SevenNet-0 (machine-learned potential) gives tetragonal Ni12Fe3Mn (P4/mmm, tetragonal) a lowest Γ-point phonon frequency excluding acoustic modes (imaginary reported as negative) of 66.86 cm^-1.
MACE-MPA-0 (machine-learned potential) gives orthorhombic ReW3 (Immm, orthorhombic) ([001] axis strained uniaxially by +3%) (remark: without LO-TO splitting) a top zone-centre optical mode of 169 cm^-1.